Simulation summary

1. one H2O molecule on free-standing pristine hexagonal bilayer SiO2: transition-state theory on RPBE-D3(0) on r2SCAN+rVV10 geometries (remark: not checked against measurements; rough, by a factor of ten or more; no tunnelling) log10 of the rate of crossing the barrier through the sheet in s⁻¹ (per opening, from the gas at 1 bar, 25 °C) -2.5, log10 of the rate of crossing the barrier through the sheet in s⁻¹ (per opening, from the gas at 1 bar, 400 °C) 1.6
2. adsorbed zinc cluster of 4 atoms on clean monoclinic HfO2(-111), lowest heaped or upright form: r2SCAN+rVV10 shortest Zn-Zn distance within the cluster 2.38 Å, shortest distance to a surface O atom 2.00 Å, net Bader charge on the cluster 0.29 e, net Hirshfeld spin moment on the cluster 0.0 μB, adhesion energy against the free cluster frozen in this shape (positive if bound) 2.14 eV
3. HCHO adsorbed on the Si-terminated (10-11) surface of hexagonal MoSi2: optB88-vdW//rev-vdW-DF2 (remark: the same calculation in rev-vdW-DF2 missed its lab check) adsorption energy (negative if bound) -1.90 eV, formation energy (against CH4(g), H2O(g) and H2(g)) 0.37 eV
4. amorphous InGaZnO4 of low density (4.75 g/cm³), Ga atom (neighbours O at 1.79, 1.85, 1.86 and 1.94 Å; nearest metal Zn at 2.76 Å; 1.73 Å from the defect) at an O vacancy (charge +2; the missing O was bonded to 2 In and 1 Ga; nearest metals Ga at 1.7 Å, In at 2.5 Å, In at 2.7 Å, Zn at 3.1 Å and In at 3.4 Å): HSE06 on r2SCAN geometries (remark: such values missed their lab check; a learned potential made the glass) quadrupole coupling C_Q of ⁷¹Ga 25.5 MHz, field-gradient asymmetry η 0.47